Simulation summary

With PBEsol+D3(BJ), we obtain for tetragonal BeCaSnSiP4 (space group I-4, No. 82) (remark: doubtful) a hole mass (harmonic mean over directions) of 0.519 m_e.

Calculations on MoPt2-type WPt2 (at 8 GPa) with hybrid DFT (HSE06) yield a density of states within about 0.2 eV of the Fermi level of 0.424 states/eV per atom and a mean Fermi velocity of 6.970 10⁵ m/s.

Calculations on 2H-MoTe2 (uniaxial [11-20] strain of +2%) with r2SCAN+rVV10 yield an energy relative to the unstrained cell of 3.420 meV/atom and a uniaxial stress, positive in tension of 2.150 GPa.

With vdW-DF3-opt2, we obtain for orthorhombic LiAuS (space group Cmcm, No. 63) (remark: without LO-TO splitting) a top optical phonon of 404 cm-1.

With DFT (r2SCAN), we obtain for tetragonal WIr (space group P4/mmm, No. 123) (remark: without LO-TO splitting) a top optical phonon of 156 cm-1.

With PET-OMAD-S (machine-learned potential), we obtain for HfZrW2Ge2 (space group I4mm) (remark: without LO-TO splitting) a top optical phonon of 248 cm-1.

With DFT-PBEsol, we obtain for rhombohedral MnFeF6 (space group R-3, No. 148) (remark: not the ground state) an elastic constant C13 of 7.47 GPa, an elastic constant C33 of 75.84 GPa, an elastic constant C44 of 20.08 GPa, a largest spin moment on one atom of 3.630 μB, a Poisson's ratio (Hill average) of -0.069 and a longitudinal speed of sound in a polycrystal of 3.694 km/s.

Calculations on rhombohedral RbSrCaO6I (space group R3, No. 146) (at 5 GPa) with DFT-PBEsol yield a lowest optical phonon at the zone centre (negative if imaginary) of 97.98 cm⁻¹, a mean electronic relative permittivity of 3.362, a long-wavelength refractive index (mean over directions) of 1.833 and a birefringence (extraordinary less ordinary index) of 0.014.